Computed values

With r²SCAN, we obtain for aluminum on the germanium site complexed with phosphorus on the germanium site (AlGe–PGe) in quartz-type germanium(IV) oxide (ground-state structure at each charge state q) (remark: the supercell may bias an open shell's anisotropy; not checked against measurements) a change in formation energy per unit tensile biaxial strain in the (001) plane for charge state +1 with the Fermi level at the valence band maximum of 20 meV/%, a minimum ∂E_form/∂ε over orientations, uniaxial tension along [100] with lateral relaxation, charge state +1, Fermi level at Ev of -5 meV/% and a strain coefficient of the formation energy (tension positive) for uniaxial loading along [100] with free lateral relaxation, most positive over orientations, charge +1, Fermi level at EV of 19 meV/%.
With HSE, we obtain for In on Hf's site next to interstitial H in monoclinic HfO2 in P21/c (in its lowest form at each charge) (remark: the supercell may bias an open shell's anisotropy; not checked against measurements) a change in formation energy per unit tensile biaxial strain in the (001) plane for charge state +1 with the Fermi level at the valence band maximum of -84 meV/% and a strain coefficient of the formation energy for uniaxial stress along [100], tension positive, charge state q = +1, EF = VBM of -18 meV/%.
Calculations on carbon on the oxygen site complexed with carbon on the oxygen site (CO–CO) in low quartz (silicon(IV) oxide) (ground-state structure at each charge state q) with HSE (remark: the supercell may bias an open shell's anisotropy; depends on the cell's size; not checked against measurements) yield a change in formation energy per unit tensile biaxial strain in the (001) plane for charge state -1 with the Fermi level at the valence band maximum of 73 meV/%, a minimum ∂E_form/∂ε over orientations, uniaxial tension along [100] with lateral relaxation, charge state -1, Fermi level at Ev of -33 meV/% and a strain coefficient of the formation energy (tension positive) for uniaxial loading along [100] with free lateral relaxation, most positive over orientations, charge -1, Fermi level at EV of 91 meV/%.
Calculations on nitrogen on the oxygen site complexed with niobium on the tin site (NO–NbSn) in rutile tin(IV) oxide in P4_2/mnm, No. 136 (ground-state structure at each charge state q) with DD-r2SCAN (remark: the pair may not be bound; the supercell may bias an open shell's anisotropy; not checked against measurements) yield a change in formation energy per unit tensile biaxial strain in the (001) plane for charge state +1 with the Fermi level at the valence band maximum of -50 meV/% and a strain coefficient of the formation energy for uniaxial stress along [100], tension positive, charge state q = +1, EF = VBM of -10 meV/%.